According to r2SCAN+rVV10, hexagonal BaLiAs in No. 187 has an average volume per atom of 26.8 Å³/atom.